Relaxed structures from a DFT study of these cases:
- dicobalt hexacarbonyl tert-butylacetylene adsorbed on a full inhibitor layer of aniline (bound by aniline → C6H6N* + ½ H2; 4.5 per nm²) on bare TiN(100)
- the reaction CCTBA → Co2(CO)5(C6H10)* + CO* (CCTBA = dicobalt hexacarbonyl tert-butylacetylene) at a full inhibitor layer of aniline (bound by aniline → C6H6N* + ½ H2; 4.5 per nm²) on bare TiN(100)
- the reaction CCTBA → Co2(CO)6* + C6H10* (CCTBA = dicobalt hexacarbonyl tert-butylacetylene) at a full inhibitor layer of aniline (bound by aniline → C6H6N* + ½ H2; 4.5 per nm²) on bare TiN(100)
- the reaction [C6H6N]* + CCTBA → [C6H6N]Co2(CO)5(C6H10)* + CO (CCTBA = dicobalt hexacarbonyl tert-butylacetylene) at a full inhibitor layer of aniline (bound by aniline → C6H6N* + ½ H2; 4.5 per nm²) on bare TiN(100)
- dicobalt hexacarbonyl tert-butylacetylene adsorbed on a full inhibitor layer of aniline (bound by aniline → C6H6N* + ½ H2; 4.5 per nm²), less one molecule per cell, on bare TiN(100)
- the reaction CCTBA → Co2(CO)5(C6H10)* + CO* (CCTBA = dicobalt hexacarbonyl tert-butylacetylene) at a full inhibitor layer of aniline (bound by aniline → C6H6N* + ½ H2; 4.5 per nm²), less one molecule per cell, on bare TiN(100)
- the reaction [C6H6N]* + CCTBA → [C6H6N]Co2(CO)5(C6H10)* + CO (CCTBA = dicobalt hexacarbonyl tert-butylacetylene) at a full inhibitor layer of aniline (bound by aniline → C6H6N* + ½ H2; 4.5 per nm²), less one molecule per cell, on bare TiN(100)
- the reaction CCTBA → Co2(CO)6* + C6H10* (CCTBA = dicobalt hexacarbonyl tert-butylacetylene) at a full inhibitor layer of aniline (bound by aniline → C6H6N* + ½ H2; 4.5 per nm²), less one molecule per cell, on bare TiN(100)

They can include metastable forms and reference structures, such as a clean host or a free molecule. Learned potentials proposed many of the starting structures, and made any amorphous part.

A slab (C60Co2H58N88O6Ti80), relaxed in r2SCAN+rVV10 with the first 80 atoms held:
294
Lattice="13.3585 0 0 0 13.3585 0 0 0 32.5" pbc="T T F"
N 0 0 6
N 6.679 0 6
Ti 4.676 0.668 6
Ti 11.355 0.668 6
N 2.672 1.336 6
N 9.351 1.336 6
Ti 0.668 2.004 6
Ti 7.347 2.004 6
N 5.343 2.672 6
N 12.023 2.672 6
Ti 3.34 3.34 6
Ti 10.019 3.34 6
N 1.336 4.008 6
N 8.015 4.008 6
Ti 6.011 4.676 6
Ti 12.691 4.676 6
N 4.008 5.343 6
N 10.687 5.343 6
Ti 2.004 6.011 6
Ti 8.683 6.011 6
N 0 6.679 6
N 6.679 6.679 6
Ti 4.676 7.347 6
Ti 11.355 7.347 6
N 2.672 8.015 6
N 9.351 8.015 6
Ti 0.668 8.683 6
Ti 7.347 8.683 6
N 5.343 9.351 6
N 12.023 9.351 6
Ti 3.34 10.019 6
Ti 10.019 10.019 6
N 1.336 10.687 6
N 8.015 10.687 6
Ti 6.011 11.355 6
Ti 12.691 11.355 6
N 4.008 12.023 6
N 10.687 12.023 6
Ti 2.004 12.691 6
Ti 8.683 12.691 6
Ti 0 0 8.112
Ti 6.679 0 8.112
N 4.676 0.668 8.112
N 11.355 0.668 8.112
Ti 2.672 1.336 8.112
Ti 9.351 1.336 8.112
N 0.668 2.004 8.112
N 7.347 2.004 8.112
Ti 5.343 2.672 8.112
Ti 12.023 2.672 8.112
N 3.34 3.34 8.112
N 10.019 3.34 8.112
Ti 1.336 4.008 8.112
Ti 8.015 4.008 8.112
N 6.011 4.676 8.112
N 12.691 4.676 8.112
Ti 4.008 5.343 8.112
Ti 10.687 5.343 8.112
N 2.004 6.011 8.112
N 8.683 6.011 8.112
Ti 0 6.679 8.112
Ti 6.679 6.679 8.112
N 4.676 7.347 8.112
N 11.355 7.347 8.112
Ti 2.672 8.015 8.112
Ti 9.351 8.015 8.112
N 0.668 8.683 8.112
N 7.347 8.683 8.112
Ti 5.343 9.351 8.112
Ti 12.023 9.351 8.112
N 3.34 10.019 8.112
N 10.019 10.019 8.112
Ti 1.336 10.687 8.112
Ti 8.015 10.687 8.112
N 6.011 11.355 8.112
N 12.691 11.355 8.112
Ti 4.008 12.023 8.112
Ti 10.687 12.023 8.112
N 2.004 12.691 8.112
N 8.683 12.691 8.112
Ti 4.7 0.651 10.222
Ti 11.379 0.651 10.221
N 2.678 1.329 10.239
N 9.357 1.329 10.238
Ti 0.67 2.003 10.231
Ti 7.349 2.003 10.231
N 5.338 2.678 10.242
N 12.017 2.678 10.242
Ti 3.312 3.354 10.222
Ti 9.99 3.355 10.222
Ti 6.057 4.687 10.23
Ti 12.735 4.686 10.229
N 4.008 5.343 10.248
N 10.686 5.343 10.249
Ti 1.961 6.004 10.22
Ti 8.639 6.004 10.222
Ti 4.7 7.331 10.221
Ti 11.378 7.331 10.221
N 2.678 8.009 10.237
N 9.357 8.009 10.238
Ti 0.67 8.683 10.23
Ti 7.349 8.683 10.231
N 5.338 9.358 10.242
N 12.017 9.357 10.242
Ti 3.312 10.034 10.222
Ti 9.99 10.034 10.222
Ti 6.057 11.366 10.23
Ti 12.736 11.367 10.23
N 4.007 12.023 10.249
N 10.686 12.023 10.249
Ti 1.96 12.683 10.221
Ti 8.639 12.683 10.221
N 6.676 0.007 10.259
N 13.356 0.007 10.259
N 1.339 4.001 10.254
N 8.018 4.001 10.255
N 6.677 6.686 10.259
N 13.356 6.686 10.257
N 1.338 10.681 10.255
N 8.018 10.681 10.255
Ti 2.663 1.342 12.226
Ti 9.343 1.342 12.224
Ti 5.351 2.664 12.224
Ti 12.031 2.664 12.224
Ti 4.001 5.346 12.238
Ti 10.68 5.345 12.239
Ti 2.664 8.022 12.223
Ti 9.343 8.022 12.225
Ti 5.351 9.343 12.225
Ti 12.031 9.343 12.225
Ti 4.001 12.025 12.239
Ti 10.68 12.024 12.239
N 4.645 0.669 12.327
N 11.324 0.668 12.326
N 0.671 2.006 12.332
N 7.35 2.006 12.33
N 3.362 3.332 12.334
N 10.04 3.332 12.337
N 6.005 4.679 12.342
N 12.685 4.679 12.338
N 2.016 6.017 12.322
N 8.694 6.016 12.325
N 4.646 7.348 12.327
N 11.325 7.348 12.327
N 0.671 8.686 12.328
N 7.35 8.686 12.331
N 3.361 10.011 12.335
N 10.04 10.011 12.336
N 6.005 11.359 12.342
N 12.684 11.359 12.341
N 2.015 12.696 12.325
N 8.694 12.696 12.325
Ti 1.371 4.004 12.528
Ti 8.048 4.002 12.536
Ti 6.65 6.669 12.521
Ti 13.332 6.669 12.511
Ti 1.369 10.682 12.532
Ti 8.048 10.682 12.538
Ti 6.65 13.349 12.524
Ti 13.329 13.349 12.525
H 2.856 8.434 14.438
H 9.517 8.428 14.443
N 6.584 0.183 14.492
N 13.26 0.178 14.492
H 9.521 1.745 14.451
H 2.88 1.779 14.458
N 8.109 4.042 14.499
N 1.438 4.057 14.49
N 6.583 6.861 14.491
N 13.273 6.861 14.481
N 1.43 10.721 14.496
N 8.111 10.726 14.499
H 5.146 4.599 14.612
H 11.863 4.584 14.598
H 5.148 11.278 14.619
H 11.828 11.267 14.618
H 0.459 0.983 14.775
H 7.143 0.987 14.774
H 1.048 4.946 14.802
H 7.72 4.93 14.815
H 0.467 7.668 14.766
H 7.143 7.665 14.774
H 1.037 11.606 14.816
H 7.725 11.615 14.817
C 9.142 2.04 15.428
C 2.47 2.059 15.428
C 2.466 8.716 15.414
C 9.136 8.718 15.421
C 5.206 5.147 15.547
C 11.896 5.142 15.529
C 1.758 3.267 15.561
C 8.442 3.255 15.569
C 5.939 6.35 15.595
C 12.616 6.352 15.578
C 1.762 9.928 15.561
C 8.442 9.935 15.568
C 5.207 11.829 15.553
C 11.891 11.815 15.554
C 5.939 13.031 15.598
C 12.619 13.021 15.598
H 3.321 6.987 16.338
H 9.971 6.979 16.344
H 3.317 0.335 16.37
H 9.995 0.314 16.362
C 9.465 1.246 16.518
C 2.776 1.26 16.521
C 2.786 7.915 16.499
C 9.45 7.914 16.507
H 4.157 3.643 16.648
H 10.843 3.637 16.623
C 4.671 4.594 16.702
C 11.344 4.594 16.678
H 4.158 10.328 16.656
H 10.857 10.305 16.66
C 4.671 11.278 16.71
C 11.366 11.259 16.713
C 6.053 0.322 16.845
C 12.733 0.31 16.845
C 6.051 6.997 16.843
C 12.699 7.013 16.821
H 6.589 1.263 16.897
H 13.259 1.256 16.895
C 1.392 3.647 16.872
C 8.11 3.646 16.886
H 6.584 7.94 16.897
H 13.219 7.963 16.876
C 1.423 10.309 16.879
C 8.111 10.321 16.886
H 0.853 4.578 17.013
H 7.59 4.586 17.035
H 0.9 11.246 17.034
H 7.594 11.263 17.04
C 2.4 1.653 17.801
C 9.125 1.651 17.804
C 2.442 8.312 17.786
C 9.111 8.314 17.795
C 4.818 5.231 17.93
C 11.451 5.249 17.901
C 4.815 11.918 17.936
C 11.515 11.896 17.941
C 1.711 2.855 17.96
C 8.453 2.861 17.973
C 5.506 6.441 17.987
C 12.125 6.467 17.955
C 1.766 9.518 17.962
C 8.448 9.528 17.969
C 5.505 13.127 17.989
C 12.196 13.11 17.992
H 2.714 7.692 18.632
H 9.363 7.69 18.643
H 2.636 1.027 18.653
H 9.383 1.032 18.654
H 4.408 4.779 18.825
H 11.005 4.815 18.787
H 11.11 11.445 18.838
H 4.397 11.474 18.832
H 5.619 0.292 18.932
H 12.311 0.276 18.935
H 1.4 3.173 18.948
H 5.623 6.964 18.931
H 12.197 7.012 18.888
H 8.185 3.2 18.968
H 1.498 9.855 18.957
H 8.181 9.861 18.966
H 1.129 5.945 19.462
H 3.085 3.676 20.414
C 1.072 5.999 20.54
O 12.31 9.214 20.586
O 12.724 2.703 20.736
H 4.144 6.028 20.755
O 10.509 6.471 21.068
C 13.092 8.533 21.066
O 3.286 9.065 21.105
C 12.892 3.748 21.17
C 11.529 6.035 21.345
C 2.385 8.417 21.379
C 3.003 3.566 21.496
H 2.127 2.954 21.717
C 1.687 5.639 21.675
Co 13.104 5.359 21.821
C 4.145 5.77 21.816
Co 0.972 7.474 21.801
H 3.887 3.034 21.855
H 5.051 5.198 22.03
C 2.91 4.935 22.187
H 4.182 6.692 22.397
C 12.923 5.08 23.576
C 0.909 7.781 23.553
C 2.864 4.742 23.701
H 2.055 4.07 23.988
H 3.803 4.307 24.049
H 2.72 5.694 24.216
O 12.791 4.901 24.696
O 0.859 7.97 24.679

A slab (C60Co2H58N88O6Ti80), relaxed in r2SCAN+rVV10 with the first 80 atoms held:
294
Lattice="13.3585 0 0 0 13.3585 0 0 0 32.5" pbc="T T F"
N 0 0 6
N 6.679 0 6
Ti 4.676 0.668 6
Ti 11.355 0.668 6
N 2.672 1.336 6
N 9.351 1.336 6
Ti 0.668 2.004 6
Ti 7.347 2.004 6
N 5.343 2.672 6
N 12.023 2.672 6
Ti 3.34 3.34 6
Ti 10.019 3.34 6
N 1.336 4.008 6
N 8.015 4.008 6
Ti 6.011 4.676 6
Ti 12.691 4.676 6
N 4.008 5.343 6
N 10.687 5.343 6
Ti 2.004 6.011 6
Ti 8.683 6.011 6
N 0 6.679 6
N 6.679 6.679 6
Ti 4.676 7.347 6
Ti 11.355 7.347 6
N 2.672 8.015 6
N 9.351 8.015 6
Ti 0.668 8.683 6
Ti 7.347 8.683 6
N 5.343 9.351 6
N 12.023 9.351 6
Ti 3.34 10.019 6
Ti 10.019 10.019 6
N 1.336 10.687 6
N 8.015 10.687 6
Ti 6.011 11.355 6
Ti 12.691 11.355 6
N 4.008 12.023 6
N 10.687 12.023 6
Ti 2.004 12.691 6
Ti 8.683 12.691 6
Ti 0 0 8.112
Ti 6.679 0 8.112
N 4.676 0.668 8.112
N 11.355 0.668 8.112
Ti 2.672 1.336 8.112
Ti 9.351 1.336 8.112
N 0.668 2.004 8.112
N 7.347 2.004 8.112
Ti 5.343 2.672 8.112
Ti 12.023 2.672 8.112
N 3.34 3.34 8.112
N 10.019 3.34 8.112
Ti 1.336 4.008 8.112
Ti 8.015 4.008 8.112
N 6.011 4.676 8.112
N 12.691 4.676 8.112
Ti 4.008 5.343 8.112
Ti 10.687 5.343 8.112
N 2.004 6.011 8.112
N 8.683 6.011 8.112
Ti 0 6.679 8.112
Ti 6.679 6.679 8.112
N 4.676 7.347 8.112
N 11.355 7.347 8.112
Ti 2.672 8.015 8.112
Ti 9.351 8.015 8.112
N 0.668 8.683 8.112
N 7.347 8.683 8.112
Ti 5.343 9.351 8.112
Ti 12.023 9.351 8.112
N 3.34 10.019 8.112
N 10.019 10.019 8.112
Ti 1.336 10.687 8.112
Ti 8.015 10.687 8.112
N 6.011 11.355 8.112
N 12.691 11.355 8.112
Ti 4.008 12.023 8.112
Ti 10.687 12.023 8.112
N 2.004 12.691 8.112
N 8.683 12.691 8.112
Ti 4.699 0.652 10.223
Ti 11.379 0.652 10.222
N 2.678 1.33 10.237
N 9.358 1.33 10.238
Ti 0.671 2.003 10.232
Ti 7.35 2.003 10.231
N 5.339 2.678 10.241
N 12.018 2.678 10.242
Ti 3.312 3.354 10.222
Ti 9.991 3.355 10.222
Ti 6.057 4.687 10.229
Ti 12.735 4.687 10.23
N 4.008 5.344 10.248
N 10.687 5.344 10.249
Ti 1.961 6.005 10.22
Ti 8.64 6.005 10.222
Ti 4.7 7.331 10.221
Ti 11.379 7.331 10.222
N 2.678 8.01 10.237
N 9.357 8.009 10.238
Ti 0.67 8.683 10.231
Ti 7.35 8.683 10.232
N 5.338 9.358 10.242
N 12.017 9.357 10.242
Ti 3.312 10.035 10.222
Ti 9.991 10.034 10.223
Ti 6.056 11.366 10.23
Ti 12.736 11.366 10.229
N 4.008 12.023 10.249
N 10.687 12.023 10.249
Ti 1.961 12.685 10.222
Ti 8.64 12.684 10.221
N 6.677 0.007 10.259
N 13.356 0.007 10.259
N 1.339 4.002 10.255
N 8.018 4.002 10.255
N 6.677 6.686 10.259
N 13.356 6.686 10.259
N 1.339 10.682 10.255
N 8.018 10.681 10.255
Ti 2.661 1.342 12.227
Ti 9.344 1.343 12.225
Ti 5.353 2.664 12.224
Ti 12.032 2.664 12.225
Ti 4.002 5.346 12.237
Ti 10.681 5.346 12.239
Ti 2.665 8.022 12.224
Ti 9.342 8.022 12.226
Ti 5.353 9.344 12.225
Ti 12.032 9.343 12.224
Ti 4.002 12.026 12.239
Ti 10.681 12.025 12.239
N 4.647 0.669 12.328
N 11.325 0.669 12.327
N 0.671 2.007 12.331
N 7.351 2.007 12.329
N 3.362 3.333 12.332
N 10.04 3.332 12.336
N 6.005 4.68 12.341
N 12.685 4.68 12.343
N 2.017 6.017 12.322
N 8.694 6.017 12.325
N 4.646 7.349 12.325
N 11.326 7.348 12.328
N 0.672 8.687 12.329
N 7.35 8.687 12.331
N 3.362 10.011 12.335
N 10.041 10.011 12.335
N 6.005 11.36 12.343
N 12.684 11.359 12.341
N 2.015 12.696 12.324
N 8.695 12.696 12.324
Ti 1.371 4.005 12.527
Ti 8.049 4.004 12.536
Ti 6.649 6.67 12.521
Ti 13.332 6.669 12.516
Ti 1.371 10.682 12.535
Ti 8.049 10.683 12.536
Ti 6.652 13.35 12.523
Ti 13.329 13.348 12.522
H 2.938 1.805 14.408
H 9.544 8.441 14.438
N 6.597 0.187 14.491
N 13.264 0.174 14.49
H 9.537 1.76 14.454
N 1.445 4.046 14.492
N 8.111 4.048 14.497
N 6.576 6.861 14.49
N 13.281 6.866 14.486
H 2.853 8.43 14.464
N 1.435 10.726 14.496
N 8.115 10.725 14.498
H 5.145 4.594 14.604
H 11.867 4.592 14.629
H 5.156 11.285 14.621
H 11.817 11.273 14.609
H 0.471 0.973 14.774
H 7.159 0.99 14.769
H 1.05 4.926 14.823
H 7.718 4.935 14.811
H 0.478 7.674 14.762
H 7.134 7.666 14.775
H 1.044 11.614 14.808
H 7.729 11.612 14.819
C 2.506 2.041 15.379
C 9.157 2.056 15.431
C 2.465 8.727 15.437
C 9.142 8.715 15.413
C 1.78 3.238 15.544
C 5.206 5.138 15.542
C 11.881 11.82 15.545
C 8.452 3.267 15.569
C 11.905 5.159 15.555
C 5.934 6.344 15.593
C 12.629 6.368 15.59
C 1.765 9.943 15.57
C 8.441 9.927 15.563
C 5.222 11.834 15.556
C 5.96 13.033 15.599
C 12.619 13.019 15.593
H 3.368 0.297 16.271
H 9.977 6.972 16.328
H 10.02 0.338 16.37
C 2.818 1.213 16.448
H 3.307 7.003 16.385
C 9.487 1.269 16.524
C 2.777 7.936 16.534
C 9.449 7.903 16.494
H 4.178 3.619 16.641
H 10.828 10.318 16.644
H 10.838 3.676 16.665
C 4.684 4.573 16.698
C 11.347 4.629 16.71
H 4.16 10.342 16.66
C 4.682 11.289 16.713
C 11.346 11.266 16.701
C 6.083 0.322 16.846
C 12.738 0.302 16.843
C 6.046 6.986 16.843
C 12.718 7.041 16.826
H 13.275 1.242 16.896
H 6.626 1.259 16.898
C 1.419 3.58 16.867
C 8.119 3.662 16.885
H 6.573 7.932 16.899
H 13.245 7.987 16.871
C 1.424 10.34 16.883
C 8.097 10.301 16.881
H 0.877 4.506 17.033
H 7.595 4.601 17.031
H 7.578 11.24 17.039
H 0.905 11.283 17.024
C 2.442 1.566 17.738
C 9.151 1.68 17.809
C 2.425 8.347 17.814
C 9.094 8.289 17.782
C 1.751 2.761 17.93
C 4.836 5.203 17.928
C 11.456 5.299 17.925
C 4.831 11.929 17.938
C 11.498 11.899 17.93
C 8.471 2.886 17.975
C 5.512 6.42 17.987
C 12.14 6.512 17.966
C 8.426 9.5 17.961
C 1.755 9.56 17.976
C 5.532 13.132 17.991
C 12.193 13.105 17.987
H 2.679 0.918 18.573
H 9.335 7.654 18.625
H 9.417 1.069 18.662
H 2.676 7.734 18.671
H 4.441 4.742 18.825
H 11.002 4.881 18.815
H 4.406 11.492 18.834
H 11.081 11.454 18.825
H 5.651 0.296 18.934
H 12.316 0.262 18.933
H 1.45 3.052 18.929
H 5.629 6.936 18.935
H 12.22 7.064 18.897
H 8.212 3.229 18.971
H 8.148 9.823 18.958
H 1.48 9.9 18.967
H 0.393 4.935 19.525
H 3.162 6.083 20.329
H 3.203 3.465 20.388
C 0.432 4.833 20.599
O 0.932 1.041 20.88
O 10.403 3.026 20.875
O 10.276 6.328 21.163
O 0.698 8.515 21.15
C 0.49 2.027 21.256
C 11.46 3.218 21.264
C 3.336 6.057 21.407
C 3.377 3.556 21.462
C 11.355 6.174 21.509
C 0.315 7.496 21.501
H 4.454 3.615 21.63
H 4.414 6.047 21.582
C 1.246 4.785 21.662
H 2.932 6.97 21.847
Co 13.121 3.504 21.851
H 3.008 2.653 21.95
C 2.699 4.809 22.038
Co 13.05 5.944 22.012
C 13.114 3.148 23.597
C 2.894 4.84 23.552
H 3.959 4.83 23.79
C 13.081 6.137 23.787
H 2.432 3.972 24.025
H 2.459 5.741 23.986
O 13.117 2.92 24.716
O 13.102 6.268 24.921

A slab (C54Co2H52N87O6Ti80), relaxed in r2SCAN+rVV10 with the first 80 atoms held:
281
Lattice="13.3585 0 0 0 13.3585 0 0 0 32.5" pbc="T T F"
N 0 0 6
N 6.679 0 6
Ti 4.676 0.668 6
Ti 11.355 0.668 6
N 2.672 1.336 6
N 9.351 1.336 6
Ti 0.668 2.004 6
Ti 7.347 2.004 6
N 5.343 2.672 6
N 12.023 2.672 6
Ti 3.34 3.34 6
Ti 10.019 3.34 6
N 1.336 4.008 6
N 8.015 4.008 6
Ti 6.011 4.676 6
Ti 12.691 4.676 6
N 4.008 5.343 6
N 10.687 5.343 6
Ti 2.004 6.011 6
Ti 8.683 6.011 6
N 0 6.679 6
N 6.679 6.679 6
Ti 4.676 7.347 6
Ti 11.355 7.347 6
N 2.672 8.015 6
N 9.351 8.015 6
Ti 0.668 8.683 6
Ti 7.347 8.683 6
N 5.343 9.351 6
N 12.023 9.351 6
Ti 3.34 10.019 6
Ti 10.019 10.019 6
N 1.336 10.687 6
N 8.015 10.687 6
Ti 6.011 11.355 6
Ti 12.691 11.355 6
N 4.008 12.023 6
N 10.687 12.023 6
Ti 2.004 12.691 6
Ti 8.683 12.691 6
Ti 0 0 8.112
Ti 6.679 0 8.112
N 4.676 0.668 8.112
N 11.355 0.668 8.112
Ti 2.672 1.336 8.112
Ti 9.351 1.336 8.112
N 0.668 2.004 8.112
N 7.347 2.004 8.112
Ti 5.343 2.672 8.112
Ti 12.023 2.672 8.112
N 3.34 3.34 8.112
N 10.019 3.34 8.112
Ti 1.336 4.008 8.112
Ti 8.015 4.008 8.112
N 6.011 4.676 8.112
N 12.691 4.676 8.112
Ti 4.008 5.343 8.112
Ti 10.687 5.343 8.112
N 2.004 6.011 8.112
N 8.683 6.011 8.112
Ti 0 6.679 8.112
Ti 6.679 6.679 8.112
N 4.676 7.347 8.112
N 11.355 7.347 8.112
Ti 2.672 8.015 8.112
Ti 9.351 8.015 8.112
N 0.668 8.683 8.112
N 7.347 8.683 8.112
Ti 5.343 9.351 8.112
Ti 12.023 9.351 8.112
N 3.34 10.019 8.112
N 10.019 10.019 8.112
Ti 1.336 10.687 8.112
Ti 8.015 10.687 8.112
N 6.011 11.355 8.112
N 12.691 11.355 8.112
Ti 4.008 12.023 8.112
Ti 10.687 12.023 8.112
N 2.004 12.691 8.112
N 8.683 12.691 8.112
N 13.355 0.007 10.241
Ti 4.685 0.656 10.23
Ti 11.343 0.666 10.232
N 2.678 1.332 10.25
N 9.351 1.332 10.238
Ti 0.688 2.026 10.214
Ti 7.358 1.99 10.234
N 5.342 2.678 10.241
N 12.019 2.679 10.241
Ti 3.316 3.345 10.229
Ti 9.988 3.359 10.226
Ti 6.056 4.692 10.23
Ti 12.724 4.687 10.223
N 4.01 5.344 10.247
N 10.688 5.344 10.247
Ti 1.967 6.012 10.227
Ti 8.648 6.005 10.223
Ti 4.701 7.337 10.227
Ti 11.387 7.329 10.223
N 2.681 8.009 10.248
N 9.359 8.01 10.237
Ti 0.676 8.676 10.223
Ti 7.347 8.678 10.232
N 5.338 9.359 10.242
N 12.016 9.352 10.237
Ti 3.308 10.03 10.235
Ti 9.983 10.038 10.218
Ti 12.73 11.34 10.214
Ti 6.055 11.366 10.235
N 10.687 12.024 10.243
Ti 1.994 12.686 10.226
Ti 8.643 12.685 10.219
N 6.672 0.005 10.26
N 1.339 4.012 10.255
N 8.016 4 10.258
N 0.001 6.683 10.256
N 6.68 6.686 10.262
N 1.338 10.683 10.253
N 8.016 10.681 10.254
N 4.014 12.02 10.251
Ti 5.351 2.659 12.221
Ti 12.037 2.659 12.222
Ti 4.012 5.353 12.238
Ti 9.35 8.024 12.213
Ti 5.359 9.343 12.226
Ti 12.035 9.357 12.223
Ti 10.689 12.031 12.228
Ti 13.35 13.352 12.233
N 4.647 0.67 12.334
Ti 9.349 1.333 12.253
Ti 2.649 1.35 12.293
N 0.655 1.993 12.291
N 7.343 1.985 12.315
N 3.363 3.348 12.34
N 10.036 3.341 12.325
N 6.015 4.678 12.342
N 12.673 4.673 12.32
Ti 10.692 5.336 12.257
N 8.703 6.017 12.331
N 4.66 7.353 12.342
N 11.347 7.366 12.322
Ti 2.662 8.022 12.254
N 0.668 8.671 12.298
N 7.358 8.682 12.334
N 10.036 10.018 12.335
N 6.014 11.353 12.342
N 12.673 11.367 12.344
Ti 3.987 12.029 12.251
N 1.998 12.693 12.338
N 8.694 12.7 12.317
N 11.359 0.669 12.387
N 2.016 6.021 12.352
N 3.35 10.025 12.358
Ti 1.371 4.028 12.477
Ti 8.036 3.996 12.506
Ti 6.668 6.671 12.519
Ti 13.329 6.688 12.52
Ti 1.339 10.683 12.498
Ti 6.655 13.343 12.522
Ti 8.06 10.676 12.553
H 9.964 2.002 14.245
H 10.607 6.431 14.288
H 3.165 8.852 14.432
N 6.524 0.106 14.505
N 1.262 3.829 14.464
N 7.994 3.826 14.479
H 4.911 4.803 14.452
N 13.271 6.623 14.499
N 6.674 6.827 14.514
N 1.093 10.537 14.461
N 8.149 10.788 14.503
H 3.247 2.066 14.589
H 9.98 8.807 14.667
H 5.371 11.049 14.659
H 7.621 11.633 14.735
H 7.013 0.941 14.821
H 0.523 4.43 14.818
H 7.298 7.565 14.834
H 0.361 11.159 14.79
C 2.284 1.687 14.933
H 7.374 4.517 14.894
H 0.818 6.814 14.925
C 1.203 2.595 15.048
C 9.357 1.92 15.144
C 11.027 5.952 15.169
C 2.486 8.723 15.275
C 2.19 0.396 15.442
C 8.407 2.929 15.422
C 5.088 5.221 15.438
C 12.407 6.093 15.423
C 1.411 9.626 15.426
H 3.036 13.085 15.364
C 5.142 11.706 15.491
C 5.7 13.001 15.513
C 6.025 6.268 15.586
C 9.7 9.261 15.616
C 8.757 10.307 15.637
C 0.039 2.147 15.707
H 10.398 0.178 15.817
H 12.558 2.831 15.817
H 9.097 5.461 15.923
C 9.695 0.96 16.089
C 10.157 5.47 16.137
C 1.029 13.324 16.07
C 13.323 0.856 16.206
H 3.667 7.171 16.15
C 2.82 7.829 16.286
H 3.717 3.87 16.37
C 4.44 4.663 16.531
H 4.036 10.21 16.549
H 0.983 12.33 16.495
C 5.428 0.442 16.642
C 0.676 9.556 16.632
C 4.417 11.223 16.575
H 12.418 0.542 16.714
H 5.821 1.452 16.67
C 7.902 2.975 16.742
C 12.867 5.659 16.687
H 11.054 8.035 16.733
C 10.321 8.831 16.782
H 13.175 10.209 16.76
H 0.567 5.742 16.912
C 6.286 6.71 16.904
C 8.453 10.879 16.893
H 7.719 11.677 16.937
H 7.198 3.761 17.002
H 7.005 7.511 17.053
C 9.155 1.001 17.368
C 10.628 5.052 17.373
C 2.101 7.797 17.474
C 11.993 5.152 17.631
C 1.021 8.666 17.632
C 8.279 2.039 17.688
C 4.19 12.015 17.693
C 4.695 13.313 17.709
C 4.707 5.118 17.817
C 5.638 6.144 17.989
C 10.012 9.41 18.007
H 9.41 0.245 18.099
H 9.945 4.674 18.123
C 9.066 10.434 18.05
O 2.519 2.464 18.203
H 2.375 7.104 18.259
H 12.111 2.324 18.4
H 0.432 8.635 18.543
H 3.63 11.626 18.534
H 11.977 12.63 18.472
H 4.515 0.599 18.562
H 12.384 4.829 18.587
H 7.861 2.1 18.687
H 4.204 4.681 18.671
H 1.172 13.094 18.684
H 10.489 9.058 18.913
H 5.86 6.512 18.984
H 8.801 10.89 18.998
C 1.788 2.549 19.079
C 12.462 2.13 19.402
C 11.967 12.326 19.521
H 12.108 11.244 19.561
H 1.191 11.599 19.629
C 1.081 12.685 19.691
H 10.981 12.551 19.932
C 12.863 1.154 20.229
C 13.078 13.027 20.316
H 1.898 13.08 20.297
Co 0.661 2.739 20.404
C 0.701 4.515 20.471
O 0.76 5.657 20.526
O 10.733 5.201 20.915
O 9.178 1.062 20.967
C 10.182 1.607 21.042
C 11.12 4.131 21.017
Co 11.708 2.449 21.157
C 1.618 2.201 21.811
H 13.253 11.467 21.798
C 13.052 12.54 21.765
H 12.077 12.718 22.221
H 0.451 13.044 22.366
O 2.249 1.838 22.692
C 12.101 2.187 22.875
O 12.375 2.021 23.971
